According to r²SCAN, the (0001) surface of RbAc6P5Te2 (R-3m) has a surface energy per unit area of 0.4 J/m^2.
According to r²SCAN, a (110) slab of HfGaAlGe (I-4m2, #119) has a surface energy per unit area of 1.0 J/m^2.
At the r²SCAN level, a (11-20) slab of LiCu3AlSbO6 (P6_322, #182) shows a surface energy per unit area of 1.1 J/m^2.
According to r²SCAN, the (201) surface of PrNiGa (Pnma) (no spin) has a surface energy per unit area of 1.2 J/m^2.